| formula | space group | theory | lowest Γ-point optical phonon frequency (r2SCAN, negative if imaginary) [1/cm] | max. phonon frequency at q = 0 (r2SCAN, without NAC) [1/cm] | lowest cell-doubling phonon frequency (r2SCAN, negative if imaginary) [1/cm] | r2SCAN most negative phonon frequency (0 if no imaginary modes) [1/cm] | upper limit of the r2SCAN phonon spectrum [1/cm] | mean phonon wavenumber at the r²SCAN level [1/cm] |
|---|---|---|---|---|---|---|---|---|
| tau-MnAl | P4/mmm | r2SCAN, harmonic | 285 | 321 | 153 | 0 | 361 | 241 |
| yttrium scandium vanadium oxide (Y₇ScV₈O₃₂) | I4̄ | r2SCAN, harmonic | 90 | 865 | 50 | 0 | 919 | 392 |